Compound	Symmetry	Functional	Elastic constant C33 [GPa]	Elastic constant C44 [GPa]	Poisson's ratio (Hill average)	Longitudinal speed of sound in a polycrystal [km/s]	Transverse speed of sound in a polycrystal [km/s]	Elastic Debye temperature [K]
cobalt platinum nickel silicide CoPtNi₂Si₄	I4mm	DFT (PBEsol)	235.2	50.48	0.355	5.513	2.615	383.5
scandium niobium indium carbide ScNbInC	P3̄m1	DFT (r2SCAN)	224.8	75.66	0.232	5.944	3.513	450.3